Calculated properties

Compound & Symmetry & Case & Functional & Remark & Result \\
\hline
K2AgVCl6 & P-3m1 & - & HSE & - & highest spin magnetic moment among all atomic sites 1.902 μ_B \\
double perovskite Ba2MoNiO6 & - & neutral Ni_Mo defect, 40-atom cell & r2SCAN+rVV10 & not the ground state & highest spin magnetic moment among all atomic sites 1.746 μ_B \\
TaRuO4 & I41md & - & HSE & - & highest spin magnetic moment among all atomic sites 0.697 μ_B \\
AgNi2GaF8 & Cmmm & - & rMS-RPBEl & - & highest spin magnetic moment among all atomic sites 1.746 μ_B \\
fluorite NpO2 & - & (110)-oriented surface, 9.4 Å film & r²SCAN & - & highest spin magnetic moment among all atomic sites 2.693 μ_B \\
Li3SbNi2O6 & C2/m & (010)-oriented surface, 4.5 Å film & r²SCAN & - & highest spin magnetic moment among all atomic sites 1.576 μ_B \\
CaMnCl6 & - & sheet & r²SCAN & - & highest spin magnetic moment among all atomic sites 3.006 μ_B \\
MgCdCoAs2O8 & P1 & - & HSE & - & highest spin magnetic moment among all atomic sites 2.731 μ_B \\
ordered In0.6Al0.4P0.8Sb0.2 & Cm & neutral V_In defect (site 3 of 3), 30-atom cell & r2SCAN+rVV10 & - & highest spin magnetic moment among all atomic sites 0.465 μ_B \\
AgCr4AlS8 & F-43m & - & PBEsol+SOC & not the ground state & highest spin magnetic moment among all atomic sites 2.914 μ_B; highest atom-resolved orbital moment m_L in absolute value 0.022 μ_B \\
ordered Cd0.5Hg0.5Te & P3m1 & neutral Cd_Te defect (site 6 of 6), 36-atom cell & LDA & - & highest spin magnetic moment among all atomic sites 0.001 μ_B \\
Y2NiF8 & C2/m & - & r²SCAN & - & highest spin magnetic moment among all atomic sites 1.753 μ_B \\
VIn3O6 & R3 & - & r²SCAN & - & highest spin magnetic moment among all atomic sites 1.840 μ_B; median photon energy hν for optical transitions 6.991 eV; ΔH_mix relative to In2O3 (R-3c) and V2O3 (R-3c) 37.20 meV atom⁻¹ \\
Cs2UBr6 & Fm-3m & - & GGA-PBEsol & - & highest spin magnetic moment among all atomic sites 1.929 μ_B \\
tetragonal perovskite SnTiO3 & - & Al_Sn defect, 1 in 8 & r²SCAN & - & highest spin magnetic moment among all atomic sites 0.101 μ_B \\
Ca2MnI6 & - & two-dimensional crystal & vdW-DF-C09 & - & highest spin magnetic moment among all atomic sites 4.609 μ_B \\
RaCuB2O5 & C2 & neutral Cu_i defect, 27-atom cell & rev-vdW-DF2+U & - & highest spin magnetic moment among all atomic sites 0.675 μ_B \\
CoO8Cl2 & - & two-dimensional crystal & r2SCAN+rVV10 & - & highest spin magnetic moment among all atomic sites 2.659 μ_B \\
Fe6Ga2Al & C2/m & (100)-oriented surface, 3.9 Å film & r²SCAN & - & highest spin magnetic moment among all atomic sites 3.204 μ_B \\
BaMnWO6 & P312 & - & LDA+U & - & highest spin magnetic moment among all atomic sites 2.843 μ_B \\
Y6Mn2Al2PS13 & P1 & - & LDA & not the ground state; doubtful: the moment doesn't fit the electron count, so bands are partly filled on this k-mesh & highest spin magnetic moment among all atomic sites 3.661 μ_B \\
Be2PN3 & Cmc21 & Se_N defect (next to 3 Be and 1 P), 1 in 18 & r²SCAN & - & highest spin magnetic moment among all atomic sites 0.148 μ_B \\
CaMnP2O7 & P-1 & - & GGA-PBEsol & - & highest spin magnetic moment among all atomic sites 4.338 μ_B \\
LiO & P42/mnm & neutral H interstitial, 32-atom cell & r2SCAN+D3(BJ) & - & highest spin magnetic moment among all atomic sites 0.151 μ_B \\